Computed values

With r²SCAN+rVV10, we obtain for triclinic TlMo2Cl7 (thallium molybdenum chloride) (P-1, No. 2) an E_form of -1.23 eV per atom.
Calculations on orthorhombic Mn4Co2Si3 (manganese cobalt silicide) (Amm2, No. 38) with r²SCAN yield an E_form of -0.40 eV per atom.
Calculations on cubic HfRuTe (hafnium ruthenium telluride) (F-43m, No. 216) (non-spin-polarized) with GGA-PBE yield an E_form of -0.60 eV per atom.
Calculations on orthorhombic U3Ir4Ge4 (uranium iridium germanide) (Immm, No. 71) with r²SCAN yield an E_form of -0.64 eV per atom.
Calculations on triclinic As2Cl3F3 (P1, No. 1) with r²SCAN yield an E_form of -1.52 eV per atom.
Calculations on CaYAlO4 (Cmcm) with r²SCAN yield an E_form of -3.49 eV per atom.
Calculations on trigonal LiNiRuF6 (lithium nickel ruthenium fluoride) (P312, No. 149) with r²SCAN+rVV10 yield an E_form of -2.31 eV per atom.
With r²SCAN, we obtain for tetragonal sodium orthostannate (P-421c, No. 114) an E_form of -1.68 eV per atom.
Calculations on triclinic Cl7I (P1, No. 1) with rVV10 yield an E_form of -0.27 eV per atom.
Calculations on tetragonal LiCa2AuO4 (lithium calcium gold oxide) (P4/mmm, No. 123) with r²SCAN yield an E_form of -2.10 eV per atom.
With r²SCAN+U, we obtain for Cs2CaFeZr2F14 (Amm2) an E_form of -3.71 eV per atom.
With GGA-PBE, we obtain for cubic intermetallic DyMg3 (Fm-3m, No. 225) an E_form of -0.08 eV per atom.
With r²SCAN, we obtain for beta-potassium bismuth sulfide an E_form of -0.93 eV per atom.
With r²SCAN, we obtain for Lu2Fe3Co (R-3m) an E_form of -0.16 eV per atom.
Calculations on rhombohedral LiCrVTe3 (lithium chromium vanadium telluride) (R-3, No. 148) with r²SCAN+rVV10 yield an E_form of -0.68 eV per atom.
With r²SCAN, we obtain for orthorhombic intermetallic Y3Rh (Pnma, No. 62) an E_form of -0.52 eV per atom.
Calculations on triclinic BLiO4Si (P1, No. 1) with r²SCAN yield an E_form of -2.77 eV per atom.
Calculations on monoclinic Rb2TiTaTe6 (rubidium titanium tantalum telluride) (P2/c, No. 13) with r²SCAN+rVV10 yield an E_form of -0.79 eV per atom.
Calculations on orthorhombic Tl2SnS3 (thallium tin sulfide) (Cmc21, No. 36) with r²SCAN yield an E_form of -0.49 eV per atom.
With r²SCAN, we obtain for rhombohedral Lu2CdTiO6 (lutetium cadmium titanium oxide) (R3, No. 146) an E_form of -3.14 eV per atom.
With GGA-PBEsol, we obtain for monoclinic SrMgVN3 (strontium magnesium vanadium nitride) (P21, No. 4) an E_form of -1.10 eV per atom.
With r²SCAN, we obtain for Ba2NiSnO6 (Fm-3m) an E_form of -1.96 eV per atom.
With r²SCAN, we obtain for orthorhombic BiClMnS2 (Pnma, No. 62) an E_form of -0.94 eV per atom.
With r²SCAN+rVV10, we obtain for tetragonal Br5Ho4O5Sc (P4/ncc, No. 130) an E_form of -3.25 eV per atom.